DFT results

Crystal  Case  Method  Remark  Mean bond length of Tb [Å]  Effective coordination number of Tb  Mean bond length of Sc [Å]  Effective coordination number of Sc
4H hexagonal TbScO3  stress-free, space group P31c  r²SCAN+rVV10  not checked against measurements; the 4H hexagonal cell's phonons weren't tested  2.303  5.7  2.100  5.7